DFT results

We ran transition-state theory on optB88-vdW//r2SCAN+rVV10 on the reaction [C6H17N2Si]* + Ru(dmpd)2 → dmpd* + [C6H17N2Si]Ru(dmpd)* (Ru(dmpd)2 = bis(2,4-dimethylpentadienyl)ruthenium) at a full inhibitor layer of bis(dimethylamino)dimethylsilane (bound by SiMe2(NMe2)2 → SiC6H17N2* + ½ H2; 1.9 per nm²) on clean Ru(0001) (10 Pa gas pressure, 1.57 nm² cell) (remark: not checked against measurements; from a constrained structure, not a true saddle; the final products' energy is unknown; with estimated vibrations) and found that its common logarithm of the net per-site reaction rate in s⁻¹ at 150 °C, competition from other reactions ignored is -33.3, its common logarithm of the net per-site reaction rate in s⁻¹ at 250 °C, competition from other reactions ignored is -27.5 and its common logarithm of the net per-site reaction rate in s⁻¹ at 350 °C, competition from other reactions ignored is -23.5.
We ran DFT-LDA on Pca2₁ Hf0.5Zr0.5O2 with 3.12% Gd on cation sites and 1.56% F on anion sites (unstressed, disorder represented by a single Zr16Hf15GdO63F quasirandom cell) and found that its mean static k value at fixed strain is 22.7, its static dielectric tensor component ε_11 at fixed strain, with 1 along the long axis a is 20.0, its ε_22(0), electronic plus ionic, at fixed strain is 24.8 and its static dielectric constant along the polar c axis at fixed strain is 23.3.
When an O atom (neighbours Ga at 1.86 Å (which has 4 O), Zn at 1.99 Å (4 O), Zn at 1.99 Å (4 O), In at 2.24 Å (6 O)) in amorphous 5:1:6 indium-gallium-zinc oxide (non-defective cell, melt-quench realization 3) is calculated with r2SCAN ΔSCF (remark: not checked against measurements; a learned potential made the glass), the O 1s core-level binding energy shift relative to the O average in the defect-free film is 0.25 eV.
We ran RPBE//rev-vdW-DF2 on the reaction RhCl(PF3)* → RhCl* + PF3* on Si-terminated MnP-type RhSi(011) (axes b < a < c) (remark: this method puts whole depositions too far uphill) and found that its reaction energy at infinite separation of the adsorbed species is 0.51 eV.